Computed values

| formula | space group | system | functional | lowest optical phonon at the zone centre (negative if imaginary) [cm⁻¹] |
|---|---|---|---|---|
| La2SbF2Cl | P4mm | - | DFT-PBE | 47.21 |
| TiSiO4 | Cmmm | - | rigid-ion Morse (force field) | 38.26 |
| NbSSe | - | sheet | DFT-PBE | 152.1 |
| MnVZr | Imma | - | SevenNet-0 (machine-learned potential) | 88.01 |
| InGaSe2 | R3m | +1% biaxial strain in the (0001) plane | PET-OMat-S+D3(BJ) (machine-learned potential) | 40.44 |
| Ba3NAs | Pm-3m | +0.5% uniaxial strain parallel to [111] | PET-OMat-S (machine-learned potential) | -134.8 |
| Ti2NBr | P-6m2 | +2% biaxial strain in (0001), no Poisson relaxation | DFT-PBEsol | 154.5 |
| CuAu-ordered GaInSb2 | - | -1.6% uniaxial strain parallel to [100] | DFT-PBEsol | 40.63 |